Simulation summary

| crystal | system | theory | remark | result |
|---|---|---|---|---|
| a-SiCN:H with 39 at.% H (modeled as Si₃₆N₂₂C₂₈H₅₄) | reaction Si-C + H2O → Si-OH + H-C of one molecule with one Si-C bond, at one 1.85 Å bond picked as typical, with the attacked Si bonded to 1 H, 1 N and 2 C, and the leaving C to 1 H and 3 Si at angles of 106°, 110° and 116° to the bond, before the molecule comes | r2SCAN+rVV10 | the glass is a bond-switching model | Bader charge on the attacked Si atom 2.83 e; leaving C Bader charge -2.12 e |
| porous organosilica glass (SiCOH) with Me/Si = 2/3 (simulation cell: Si₂₇C₁₈O₄₅H₅₄) | reaction Si-CH3 + HF → Si-F + CH4 of one molecule with one Si-CH3 bond, after reaction at a single typical site (originally: bond length 1.83 Å, attacked Si with 3 O and 1 C neighbors, departing C with 3 H and 1 Si at 110°, 110° and 112° to the bond) | r2SCAN+rVV10 | the glass is a bond-switching model | Bader charge on the attacked Si atom 3.28 e; q_Bader(F of the molecule) -0.84 e |